- Sr₄Nb₃O₁₀ [I4/mmm]: r2SCAN reflectance (λ = 450 nm) 4 %, reflectance (λ = 550 nm) 2 %, reflectance (λ = 633 nm) 70 %, reflectance (λ = 650 nm) 78 %
- ScTiNiSi2 [C2/m]: r2SCAN reflectance (λ = 450 nm) 45 %, reflectance (λ = 550 nm) 51 %, reflectance (λ = 633 nm) 51 %, reflectance (λ = 650 nm) 51 %
- Ag₂Zn₉Al [P4/mmm]: r2SCAN reflectance (λ = 450 nm) 76 %, reflectance (λ = 550 nm) 85 %, reflectance (λ = 633 nm) 89 %, reflectance (λ = 650 nm) 90 %
- LaZnSn [P6̄m2]: r2SCAN reflectance (λ = 450 nm) 46 %, reflectance (λ = 550 nm) 45 %, reflectance (λ = 633 nm) 47 %, reflectance (λ = 650 nm) 49 %
- Sc₂RhIr [P4/mmm]: r2SCAN reflectance (λ = 450 nm) 31 %, reflectance (λ = 550 nm) 50 %, reflectance (λ = 633 nm) 63 %, reflectance (λ = 650 nm) 65 %
- Sr₂Ir₂Ge [C2/c]: r2SCAN reflectance (λ = 450 nm) 43 %, reflectance (λ = 550 nm) 45 %, reflectance (λ = 633 nm) 43 %, reflectance (λ = 650 nm) 43 %
- Ni8As [I4/mmm]: r2SCAN reflectance (λ = 450 nm) 62 %, reflectance (λ = 550 nm) 67 %, reflectance (λ = 633 nm) 67 %, reflectance (λ = 650 nm) 68 %
- AgPd₂Te₆ [C2/m]: r2SCAN+rVV10 reflectance (λ = 450 nm) 56 %, reflectance (λ = 550 nm) 56 %, reflectance (λ = 633 nm) 56 %, reflectance (λ = 650 nm) 56 %
- Mg₂Rh₆N [Fm3̄m]: r2SCAN reflectance (λ = 450 nm) 50 %, reflectance (λ = 550 nm) 58 %, reflectance (λ = 633 nm) 73 %, reflectance (λ = 650 nm) 75 %
- Sc₃Ru₂Si₃ [Cmcm]: r2SCAN reflectance (λ = 450 nm) 46 %, reflectance (λ = 550 nm) 44 %, reflectance (λ = 633 nm) 44 %, reflectance (λ = 650 nm) 44 %
- Ti₂Zn₃Ga₃ [Pmmm]: r2SCAN reflectance (λ = 450 nm) 50 %, reflectance (λ = 550 nm) 52 %, reflectance (λ = 633 nm) 50 %, reflectance (λ = 650 nm) 50 %
- Y3Au2Cd3 [P-62m]: r2SCAN reflectance (λ = 450 nm) 52 %, reflectance (λ = 550 nm) 54 %, reflectance (λ = 633 nm) 64 %, reflectance (λ = 650 nm) 66 %
- Ni2ZnAl2 [P-3m1]: r2SCAN reflectance (λ = 450 nm) 42 %, reflectance (λ = 550 nm) 47 %, reflectance (λ = 633 nm) 53 %, reflectance (λ = 650 nm) 55 %
- TlBa3I2 [Immm]: r2SCAN+rVV10 reflectance (λ = 450 nm) 20 %, reflectance (λ = 550 nm) 29 %, reflectance (λ = 633 nm) 32 %, reflectance (λ = 650 nm) 32 %
- Ni₂HfSb [P6₃/mmc]: r2SCAN reflectance (λ = 450 nm) 44 %, reflectance (λ = 550 nm) 48 %, reflectance (λ = 633 nm) 46 %, reflectance (λ = 650 nm) 45 %
- La₆FeNiIn₂ [I4mm]: r2SCAN reflectance (λ = 450 nm) 54 %, reflectance (λ = 550 nm) 53 %, reflectance (λ = 633 nm) 53 %, reflectance (λ = 650 nm) 53 %
- Sm₃Ga [Pm3̄m]: r2SCAN reflectance (λ = 450 nm) 53 %, reflectance (λ = 550 nm) 66 %, reflectance (λ = 633 nm) 66 %, reflectance (λ = 650 nm) 66 %
- La₃Ni₂Al₇ [R3̄m]: r2SCAN reflectance (λ = 450 nm) 59 %, reflectance (λ = 550 nm) 60 %, reflectance (λ = 633 nm) 58 %, reflectance (λ = 650 nm) 58 %
- Mg3Al8 [C2/m]: r2SCAN reflectance (λ = 450 nm) 88 %, reflectance (λ = 550 nm) 87 %, reflectance (λ = 633 nm) 85 %, reflectance (λ = 650 nm) 84 %
- LaNbN₂ [Pnma]: r2SCAN reflectance (λ = 450 nm) 30 %, reflectance (λ = 550 nm) 42 %, reflectance (λ = 633 nm) 41 %, reflectance (λ = 650 nm) 41 %
- PdPtZn4 [C2/m]: r2SCAN reflectance (λ = 450 nm) 47 %, reflectance (λ = 550 nm) 61 %, reflectance (λ = 633 nm) 68 %, reflectance (λ = 650 nm) 69 %
- Ga₃Sn [I4/mmm]: r2SCAN reflectance (λ = 450 nm) 89 %, reflectance (λ = 550 nm) 89 %, reflectance (λ = 633 nm) 87 %, reflectance (λ = 650 nm) 86 %
- GaHf₃N₂ [P6₃/mmc]: r2SCAN reflectance (λ = 450 nm) 56 %, reflectance (λ = 550 nm) 63 %, reflectance (λ = 633 nm) 60 %, reflectance (λ = 650 nm) 61 %
- Ca3Pt4Al7 [C2/m]: r2SCAN reflectance (λ = 450 nm) 61 %, reflectance (λ = 550 nm) 62 %, reflectance (λ = 633 nm) 66 %, reflectance (λ = 650 nm) 67 %
- Sc3Zn3N [Fd-3m]: r2SCAN reflectance (λ = 450 nm) 42 %, reflectance (λ = 550 nm) 46 %, reflectance (λ = 633 nm) 55 %, reflectance (λ = 650 nm) 57 %
- Ca₄PdAg₃ [Pmm2]: r2SCAN reflectance (λ = 450 nm) 59 %, reflectance (λ = 550 nm) 65 %, reflectance (λ = 633 nm) 68 %, reflectance (λ = 650 nm) 68 %
- LaMg₅Ge₂ [Immm]: r2SCAN reflectance (λ = 450 nm) 57 %, reflectance (λ = 550 nm) 53 %, reflectance (λ = 633 nm) 56 %, reflectance (λ = 650 nm) 57 %
- Sr₂PdPtAl₄ [Amm2]: r2SCAN reflectance (λ = 450 nm) 40 %, reflectance (λ = 550 nm) 46 %, reflectance (λ = 633 nm) 58 %, reflectance (λ = 650 nm) 59 %
- TbNi4Si [Cmmm]: r2SCAN reflectance (λ = 450 nm) 53 %, reflectance (λ = 550 nm) 61 %, reflectance (λ = 633 nm) 63 %, reflectance (λ = 650 nm) 64 %
- Y₂NiPt₄Al₃ [P4̄m2]: r2SCAN reflectance (λ = 450 nm) 51 %, reflectance (λ = 550 nm) 58 %, reflectance (λ = 633 nm) 61 %, reflectance (λ = 650 nm) 62 %
- ZrIr2In7 [I4/mmm]: r2SCAN reflectance (λ = 450 nm) 50 %, reflectance (λ = 550 nm) 52 %, reflectance (λ = 633 nm) 50 %, reflectance (λ = 650 nm) 51 %
- Ba2Tb2Co4O11 [P2]: r2SCAN+U reflectance (λ = 450 nm) 24 %, reflectance (λ = 550 nm) 21 %, reflectance (λ = 633 nm) 23 %, reflectance (λ = 650 nm) 23 %